Calculated properties

With MACE-MPA-0 (machine-learned potential), we obtain for Sr2LaNbO6 [C2/m] a G_VRH of 43.26 GPa, a Young's modulus E in the Hill approximation of 115.9 GPa, a highest phonon frequency at q = 0 for the cell used in the calculation of 714.5 cm⁻¹, a Poisson's ratio (Voigt–Reuss–Hill average) of 0.340, a speed of sound (longitudinal, polycrystalline) of 5.775 km/s and an isotropic aggregate VS of 2.843 km/s.

Calculations on Mn2B2Si [Cmmm] (ε_biax = -2.4% in the (001) plane) with r²SCAN yield a V/N of 8.1 Å3/atom.